Calculated properties

compound; system; functional; remark; result
amorphous SiO2 with 4.1 OH per nm²; band of the O-H stretch of hydrogen-bonded OH bonded to Si (one mode per cell) at the reacting site after the step O-H* + O-HfI3* → (O)2HfI2* + HI (earlier: HfI4 binds at O-H and loses I as HI), 1.5 nm² cell; r2SCAN+rVV10; "not checked against measurements; one small patch, and a learned potential made the glass; the product may have lower forms"; infrared intensity (per cell, field normal to the surface) 1.3 km/mol
Si(100)-2×1 saturated with one OH and one H per dimer (OH groups aligned on one side of the row); band of the antisymmetric deformation of CH3 bonded to Si (6 modes per cell) at the reacting site after the step O-H* + SiMe3(NMe2) → O-SiMe3* + HNMe2, 1.2 nm² surface cell; rev-vdW-DF2; "not checked against measurements; the product may have lower forms"; infrared intensity (per cell, field normal to the surface) 6.4 km/mol
bare Mo(110) surface; band of the rock of CH3 bonded to In (2 modes per cell) at the reacting site after the step InMe3 → InMe2* + Me*, 1.1 nm² surface cell; rev-vdW-DF2; "not checked against measurements; the product may have lower forms"; infrared intensity (per cell, field normal to the surface) 0.6 km/mol
a-InGaZnO4 terminated by OH at an areal density of 6.9 nm⁻²; "band of the bend of OH bonded to Ga (mixed with the bend of OH bonded to Ga and Hf; the lower in wavenumber of 2 such; one mode per cell) at the reacting site after the step O-HfCl3* + H2O → O-HfCl2(OH)* + HCl (earlier: HfCl4 binds at O-H and loses Cl as HCl), 1.2 nm² surface cell"; rev-vdW-DF2; "not checked against measurements; one small patch, and a learned potential made the glass; other bonds also changed, which the equation doesn't show; the product may have lower forms"; infrared intensity (per cell, field normal to the surface) 0.1 km/mol
bare Al(111) surface; band of the Mo-O stretch of O bonded to Al and Mo (one mode per cell) at the reacting site after the step MoO2Cl2 → MoOCl2* + O*, 1.1 nm² surface cell; GGA-PBEsol; "not checked against measurements; the product may have lower forms"; infrared intensity (per cell, field normal to the surface) 13 km/mol
bare Cu(110) surface; band of the symmetric C-H stretch of CH3 bonded to Si (3 modes per cell) at the reacting site after the step SiMe3(NMe2) → SiMe3* + NMe2*, 1.1 nm² surface cell; rev-vdW-DF2; "not checked against measurements; the product may have lower forms"; infrared intensity (per cell, field normal to the surface) 13 km/mol
bare α-Al2O3(0001) slab; "band of the symmetric Mo-F stretch of F bonded to Mo (mixed with the Al-O stretch of O bonded to three Al and Mo; one mode per cell) at the reacting site after the step MoF6 → MoF5* + F*, 1.4 nm² surface cell"; HSE06-D3(BJ); "not checked against measurements; the product may have lower forms; less sure, as it couples to atoms that were held"; infrared intensity (per cell, field normal to the surface) 4.8 km/mol
a-HfO2 terminated by OH at an areal density of 6.7 nm⁻²; "band of the antisymmetric Hf-O stretch of OH bonded to two Hf (mixed with the bend of OH bonded to two Hf; the higher in wavenumber of 2 such; one mode per cell) at the reacting site before the step O-HfCl3* + H2O → O-HfCl2(OH)* + HCl (earlier: HfCl4 binds at O-H and loses Cl as HCl), 1.2 nm² surface cell"; GGA-PBEsol; "not checked against measurements; one small patch, and a learned potential made the glass; less sure, as it couples to atoms that were held; rough, from few k-points"; infrared intensity (per cell, summed over both in-plane directions) 400 km/mol
β-Si3N4(0001) with 6.0 OH and 6.0 NH per nm²; "band of the Si-O stretch of O bonded to Hf and Si (mixed with the Hf-O stretch of O bonded to Hf and Si; one mode per cell) at the reacting site after the step O-H* + HfCl4 → O-HfCl3* + HCl, 1.5 nm² cell"; rev-vdW-DF2; "not checked against measurements; the product may have lower forms"; infrared intensity (per cell, field normal to the surface) 340 km/mol
bare Ru(0001) surface; "band of the antisymmetric stretch of H bonded to Ru and Si (mixed with the symmetric stretch of H bonded to Ru and Si; 2 modes per cell) at the reacting site after the step SiH3(NiPr2) → SiH3* + NiPr2*, 1.0 nm² surface cell"; rev-vdW-DF2; "not checked against measurements; the product may have lower forms"; infrared intensity (per cell, field normal to the surface) 0.0 km/mol
zinc-blende ZnS(110), with one H2S for each top Zn, a third of them split into SH and H; "band of the Zn-S stretch of SH bonded to Hf and Zn (mixed with the antisymmetric Hf-Cl stretch of Cl bonded to Hf; 2 modes per cell) at the reacting site after the step S-H* + HfCl4 → S-HfCl3* + HCl, 1.2 nm² cell"; GGA-PBEsol; "not checked against measurements; the product may have lower forms; rough, from few k-points"; infrared intensity (per cell, summed over both in-plane directions) 190 km/mol
bare Rh(111); band of the antisymmetric deformation of CH3 bonded to O (2 modes per cell) at the reacting site before the step OMe* + H* → MeOH (earlier: MeOH dissociates at a bond to H), 1.0 nm² cell; r2SCAN+rVV10; not checked against measurements; infrared intensity (per cell, field normal to the surface) 0.0 km/mol
hydroxylated hexagonal La2O3(0001), with 10.0 OH per nm²; "band of the Hf-O stretch of O bonded to Hf and three La (mixed with the La-O stretch of O bonded to Hf and three La; one mode per cell) at the reacting site before the step O-HfCl3* + H2O → O-HfCl2(OH)* + HCl (earlier: HfCl4 binds at O-H and loses Cl as HCl), 1.2 nm² cell"; rev-vdW-DF2; "not checked against measurements; one of several forms of this termination"; infrared intensity (per cell, field normal to the surface) 58 km/mol
bare Co(0001); "band of the symmetric Co-Mo stretch of Mo bonded to Cl, four Co and two O (mixed with the motion of the slab's own bonds; one mode per cell) at the reacting site after the step MoO2Cl2 → MoO2Cl* + Cl*, 0.8 nm² cell"; rev-vdW-DF2; "not checked against measurements; the product may have lower forms; less sure, as it couples to atoms that were held"; infrared intensity (per cell, field normal to the surface) 0.1 km/mol
(10-10) face of AlN whose topmost Al atoms each carry one OH and whose topmost N atoms each carry one H; "band of the bend of OH bonded to Al and Mo (mixed with the bend of NH bonded to three Al; one mode per cell) at the reacting site after the step O-H* + MoO2Cl2 → O-MoO2Cl* + HCl, 0.9 nm² surface cell"; rev-vdW-DF2; "not checked against measurements; the product may have lower forms"; infrared intensity (per cell, field normal to the surface) 29 km/mol